Simulation summary

r²SCAN with half a core hole predicts that an O atom (neighbours Ga at 1.89 Å (which has 4 O), In at 2.12 Å (6 O), In at 2.31 Å (5 O)) in amorphous In-Ga-Zn oxide (In:Ga:Zn = 2:2:1) (defect-free, quenched sample 1, 1 eV broadening, energy scale calibrated to ZnO's measured peak) (remark: such values missed their lab check; a learned potential made the glass) has a photon energy at which the O K-edge absorption cross section first reaches 0.25 Mb of 531.76 eV, a centroid energy of the O K-edge absorption spectrum between 528 and 548 eV of 538.13 eV, a photon energy of the 1st of 2 absorption maxima at the oxygen K edge of 533.9 eV and an O K-edge absorption peak energy (2nd of 2 peaks) of 537.0 eV.
LAK with a full core hole on r²SCAN geometries gives an O atom (neighbours Ga at 1.84 Å (which has 4 O), Zn at 2.00 Å (4 O), In at 2.11 Å (5 O)) in amorphous InGaZnO$_{4}$ generated with a cooling rate of 270 K/ps (defect-free, quenched sample 1, 1 eV broadening, energy scale calibrated to ZnO's measured peak) (remark: such values missed their lab check; a learned potential made the glass) a photon energy at which the O K-edge absorption cross section first reaches 0.25 Mb of 531.66 eV, a centroid energy of the O K-edge absorption spectrum between 528 and 548 eV of 538.57 eV, a photon energy of the 1st of 3 absorption maxima at the oxygen K edge of 535.0 eV, an O K-edge absorption peak energy (2nd of 3 peaks) of 537.4 eV and an energy of the 3rd of 3 absorption maxima at the oxygen K edge of 545.0 eV.
r²SCAN with a full core hole predicts that an O atom (neighbours Zn at 1.90 Å (which has 5 O), Zn at 1.91 Å (4 O), Zn at 1.97 Å (4 O), Zn at 2.02 Å (4 O)) in amorphous In-Ga-Zn oxide (In:Ga:Zn = 1:3:6) (defect-free, quenched sample 4, rearranged to a lower form, 1 eV broadening, energy scale calibrated to ZnO's measured peak) (remark: such values missed their lab check; a learned potential made the glass) has a photon energy at which the O K-edge absorption cross section first reaches 0.25 Mb of 532.46 eV, a centroid energy of the O K-edge absorption spectrum between 528 and 548 eV of 538.90 eV, a photon energy of the 1st of 3 absorption maxima at the oxygen K edge of 534.3 eV, an O K-edge absorption peak energy (2nd of 3 peaks) of 536.7 eV and an energy of the 3rd of 3 absorption maxima at the oxygen K edge of 546.3 eV.
LAK with a full core hole on r²SCAN geometries predicts that an O atom (neighbours Ga at 1.85 Å (which has 4 O), Ga at 1.92 Å (5 O), Zn at 1.99 Å (4 O)) in amorphous indium gallium zinc oxide with an atomic ratio of In:Ga:Zn = 2:1:2 (defect-free, quenched sample 3, 1 eV broadening, energy scale calibrated to ZnO's measured peak) (remark: such values missed their lab check; a learned potential made the glass) has a photon energy at which the O K-edge absorption cross section first reaches 0.25 Mb of 532.20 eV, a centroid energy of the O K-edge absorption spectrum between 528 and 548 eV of 538.82 eV, a photon energy of the 1st of 4 absorption maxima at the oxygen K edge of 534.6 eV, an O K-edge absorption peak energy (2nd of 4 peaks) of 536.5 eV, an energy of the 3rd of 4 absorption maxima at the oxygen K edge of 540.7 eV and a X-ray absorption peak energy E$_{p}$ (O K edge, 4th of 4 peaks) of 546.5 eV.
r²SCAN with a full core hole gives an O atom (of a hydroxyl; neighbours In at 2.23 Å (which has 6 O), In at 2.35 Å (6 O), In at 2.41 Å (6 O); H at 0.971 Å; 0.97 Å from the defect) at interstitial H (charge +1; as a hydroxyl; nearest metals In at 2.5 Å, In at 2.6 Å, In at 2.6 Å, In at 2.9 Å and In at 3.1 Å) in amorphous In-Ga-Zn oxide (In:Ga:Zn = 10:1:1) (1 eV broadening, energy scale calibrated to ZnO's measured peak) (remark: such values missed their lab check; a learned potential made the glass) a photon energy at which the O K-edge absorption cross section first reaches 0.25 Mb of 533.20 eV, a centroid energy of the O K-edge absorption spectrum between 528 and 548 eV of 538.90 eV, a photon energy of the 1st of 2 absorption maxima at the oxygen K edge of 535.6 eV and an O K-edge absorption peak energy (2nd of 2 peaks) of 538.8 eV.
r²SCAN with half a core hole predicts that an O atom (neighbours Zn at 2.02 Å (which has 4 O), In at 2.14 Å (5 O), Zn at 2.24 Å (5 O), In at 2.36 Å (6 O)) in amorphous indium gallium zinc oxide with an atomic ratio of In:Ga:Zn = 5:1:6 (defect-free, quenched sample 4, 1 eV broadening, energy scale calibrated to ZnO's measured peak) (remark: such values missed their lab check; a learned potential made the glass) has a photon energy at which the O K-edge absorption cross section first reaches 0.25 Mb of 531.01 eV, a centroid energy of the O K-edge absorption spectrum between 528 and 548 eV of 537.92 eV, a photon energy of the 1st of 2 absorption maxima at the oxygen K edge of 535.9 eV and an O K-edge absorption peak energy (2nd of 2 peaks) of 537.9 eV.
r²SCAN with half a core hole predicts that the mean spectrum of 8 random O atoms in amorphous ternary oxide containing indium and zinc in a mole ratio of 1 to 1 (defect-free, quenched sample 1, 1 eV broadening, energy scale calibrated to ZnO's measured peak) (remark: such values missed their lab check; a learned potential made the glass) has a photon energy at which the O K-edge absorption cross section first reaches 0.25 Mb of 531.22 eV, a centroid energy of the O K-edge absorption spectrum between 528 and 548 eV of 538.50 eV, a photon energy of the 1st of 2 absorption maxima at the oxygen K edge of 533.6 eV and an O K-edge absorption peak energy (2nd of 2 peaks) of 538.1 eV.
LAK with a full core hole on r²SCAN geometries predicts that an O atom (neighbours Ga at 1.85 Å (which has 4 O), Ga at 1.89 Å (4 O), Ga at 1.91 Å (5 O)) in amorphous indium gallium zinc oxide with an atomic ratio of In:Ga:Zn = 1:2:1 (defect-free, quenched sample 1, 1 eV broadening, energy scale calibrated to ZnO's measured peak) (remark: such values missed their lab check; a learned potential made the glass) has a photon energy at which the O K-edge absorption cross section first reaches 0.25 Mb of 533.29 eV, a centroid energy of the O K-edge absorption spectrum between 528 and 548 eV of 538.94 eV, a photon energy of the 1st of 2 absorption maxima at the oxygen K edge of 534.8 eV and an O K-edge absorption peak energy (2nd of 2 peaks) of 537.6 eV.
r²SCAN with a full core hole gives an O atom (neighbours Zn at 1.86 Å (which has 4 O), In at 2.12 Å (5 O), In at 2.20 Å (6 O), Zn at 2.28 Å (5 O)) in amorphous indium gallium zinc oxide with an atomic ratio of In:Ga:Zn = 5:1:3 (defect-free, quenched sample 1, 1 eV broadening, energy scale calibrated to ZnO's measured peak) (remark: such values missed their lab check; a learned potential made the glass) a photon energy at which the O K-edge absorption cross section first reaches 0.25 Mb of 531.69 eV, a centroid energy of the O K-edge absorption spectrum between 528 and 548 eV of 538.54 eV, a photon energy of the 1st of 4 absorption maxima at the oxygen K edge of 534.5 eV, an O K-edge absorption peak energy (2nd of 4 peaks) of 537.8 eV, an energy of the 3rd of 4 absorption maxima at the oxygen K edge of 541.0 eV and a X-ray absorption peak energy E$_{p}$ (O K edge, 4th of 4 peaks) of 544.9 eV.
r²SCAN with a full core hole gives an O atom (neighbours Zn at 2.00 Å (which has 4 O), Zn at 2.00 Å (4 O), Ga at 2.09 Å (5 O), In at 2.16 Å (6 O)) in amorphous indium gallium zinc oxide with an atomic ratio of In:Ga:Zn = 3:1:2 (defect-free, quenched sample 1, 1 eV broadening, energy scale calibrated to ZnO's measured peak) (remark: such values missed their lab check; a learned potential made the glass) a photon energy at which the O K-edge absorption cross section first reaches 0.25 Mb of 531.54 eV, a centroid energy of the O K-edge absorption spectrum between 528 and 548 eV of 538.63 eV, a photon energy of the 1st of 4 absorption maxima at the oxygen K edge of 533.8 eV, an O K-edge absorption peak energy (2nd of 4 peaks) of 536.9 eV, an energy of the 3rd of 4 absorption maxima at the oxygen K edge of 539.5 eV and a X-ray absorption peak energy E$_{p}$ (O K edge, 4th of 4 peaks) of 541.9 eV.
LAK with a full core hole on r²SCAN geometries gives an O atom (neighbours Ga at 1.87 Å (which has 4 O), Ga at 1.88 Å (4 O), Ga at 1.91 Å (3 O); 3.16 Å from the defect) at an O vacancy (charge 0; the missing O was bonded to 2 In and 1 Ga; nearest metals Ga at 1.5 Å, In at 1.7 Å, In at 2.7 Å, Ga at 3.1 Å and Ga at 3.2 Å) in amorphous ternary oxide containing indium and gallium in a mole ratio of 1 to 1 (1 eV broadening, energy scale calibrated to ZnO's measured peak) (remark: such values missed their lab check; a learned potential made the glass) a photon energy at which the O K-edge absorption cross section first reaches 0.25 Mb of 532.83 eV, a centroid energy of the O K-edge absorption spectrum between 528 and 548 eV of 538.88 eV, a photon energy of the 1st of 3 absorption maxima at the oxygen K edge of 535.3 eV, an O K-edge absorption peak energy (2nd of 3 peaks) of 540.4 eV and an energy of the 3rd of 3 absorption maxima at the oxygen K edge of 544.4 eV.
LAK with a full core hole on r²SCAN geometries gives an O atom (neighbours Zn at 1.92 Å (which has 4 O), Zn at 2.00 Å (4 O), Zn at 2.01 Å (4 O), Zn at 2.05 Å (4 O); 2.42 Å from the defect) at an O vacancy (charge +2; the missing O was bonded to 1 Ga and 3 Zn; nearest metals Zn at 2.2 Å, Zn at 2.4 Å, Ga at 2.4 Å, Zn at 2.6 Å and Ga at 3.1 Å) in amorphous indium gallium zinc oxide with an atomic ratio of In:Ga:Zn = 1:1:4 (1 eV broadening, energy scale calibrated to ZnO's measured peak) (remark: such values missed their lab check; a learned potential made the glass) a photon energy at which the O K-edge absorption cross section first reaches 0.25 Mb of 532.09 eV, a centroid energy of the O K-edge absorption spectrum between 528 and 548 eV of 538.43 eV, a photon energy of the 1st of 3 absorption maxima at the oxygen K edge of 533.9 eV, an O K-edge absorption peak energy (2nd of 3 peaks) of 538.7 eV and an energy of the 3rd of 3 absorption maxima at the oxygen K edge of 545.6 eV.
r²SCAN with half a core hole gives an O atom (neighbours Zn at 2.00 Å (which has 3 O), In at 2.06 Å (5 O), In at 2.11 Å (5 O); 2.92 Å from the defect) at an O vacancy (charge 0; the missing O was bonded to 3 In and 1 Zn; nearest metals Zn at 1.8 Å, In at 1.9 Å, In at 2.1 Å, In at 2.2 Å and In at 3.6 Å) in amorphous indium gallium zinc oxide with an atomic ratio of In:Ga:Zn = 2:1:1 (1 eV broadening, energy scale calibrated to ZnO's measured peak) (remark: such values missed their lab check; a learned potential made the glass; includes a lasting rearrangement of the glass) a photon energy at which the O K-edge absorption cross section first reaches 0.25 Mb of 530.53 eV, a centroid energy of the O K-edge absorption spectrum between 528 and 548 eV of 538.59 eV, a photon energy of the 1st of 3 absorption maxima at the oxygen K edge of 532.9 eV, an O K-edge absorption peak energy (2nd of 3 peaks) of 538.5 eV and an energy of the 3rd of 3 absorption maxima at the oxygen K edge of 545.0 eV.
r²SCAN with half a core hole predicts that an O atom (neighbours Ga at 1.87 Å (which has 4 O), Zn at 2.01 Å (4 O), Ga at 2.15 Å (5 O), In at 2.22 Å (5 O)) in amorphous indium gallium zinc oxide with an atomic ratio of In:Ga:Zn = 1:1:2 (defect-free, quenched sample 3, 1 eV broadening, energy scale calibrated to ZnO's measured peak) (remark: such values missed their lab check; a learned potential made the glass) has a photon energy at which the O K-edge absorption cross section first reaches 0.25 Mb of 532.28 eV, a centroid energy of the O K-edge absorption spectrum between 528 and 548 eV of 538.92 eV, a photon energy of the 1st of 3 absorption maxima at the oxygen K edge of 534.4 eV, an O K-edge absorption peak energy (2nd of 3 peaks) of 536.1 eV and an energy of the 3rd of 3 absorption maxima at the oxygen K edge of 538.0 eV.
LAK with a full core hole on r²SCAN geometries predicts that an O atom (neighbours Ga at 1.84 Å (which has 4 O), Ga at 1.86 Å (5 O), Zn at 1.91 Å (5 O)) in amorphous indium gallium zinc oxide with an atomic ratio of In:Ga:Zn = 1:3:2 (defect-free, quenched sample 3, 1 eV broadening, energy scale calibrated to ZnO's measured peak) (remark: such values missed their lab check; a learned potential made the glass) has a photon energy at which the O K-edge absorption cross section first reaches 0.25 Mb of 532.05 eV, a centroid energy of the O K-edge absorption spectrum between 528 and 548 eV of 538.91 eV, a photon energy of the 1st of 3 absorption maxima at the oxygen K edge of 535.3 eV, an O K-edge absorption peak energy (2nd of 3 peaks) of 539.8 eV and an energy of the 3rd of 3 absorption maxima at the oxygen K edge of 545.9 eV.
r²SCAN with a full core hole predicts that an O atom (neighbours Ga at 1.86 Å (which has 4 O), In at 2.05 Å (5 O), In at 2.10 Å (5 O)) in amorphous indium gallium zinc oxide with an atomic ratio of In:Ga:Zn = 4:1:1 (defect-free, quenched sample 3, 1 eV broadening, energy scale calibrated to ZnO's measured peak) (remark: such values missed their lab check; a learned potential made the glass) has a photon energy at which the O K-edge absorption cross section first reaches 0.25 Mb of 531.91 eV, a centroid energy of the O K-edge absorption spectrum between 528 and 548 eV of 538.83 eV, a photon energy of the 1st of 4 absorption maxima at the oxygen K edge of 534.3 eV, an O K-edge absorption peak energy (2nd of 4 peaks) of 538.0 eV, an energy of the 3rd of 4 absorption maxima at the oxygen K edge of 540.6 eV and a X-ray absorption peak energy E$_{p}$ (O K edge, 4th of 4 peaks) of 543.2 eV.